DFT results

HgPt3S4 in P2_1/c, No. 14, carriers: electrons / HSE06 hybrid DFT / smallest HSE06 direct gap between the first and second conduction bands near the band edge (up to 5 eV): 0.04 eV / limited electron m*_DOS (HSE06): 1.43 m_e
kagome Fe3Sn2 / r2SCAN meta-GGA / density ρ: 8.19 g/cm^3 / E_compound − E_competing phases: 70 meV/atom / cohesive energy (E_coh): 4.03 eV per atom / DOS(EF): 0.53 per eV per atom